Calculated properties

crystal & case & functional & remark & Bader charge of the attacked Si [e] & Bader charge of the leaving N [e] & Bader charge of the molecule's F [e] & Bader charge of the transferred H [e] \\
\hline
hydrogenated amorphous silicon carbonitride (SiCN:H) with 39% H (modelled as Si36N22C28H54) & reaction Si-N + HF → Si-F + H-N of one molecule with one Si-N bond, at one 1.76 Å bond picked for a low transition state, with the attacked Si bonded to 1 H, 1 N and 2 C, and the leaving N to 3 Si at angles of 106° and 117° to the bond, at the transition state & r²SCAN+rVV10 & the glass is a bond-switching model; the highest of 2 saddles & 2.81 & -2.08 & -0.84 & 0.52 \\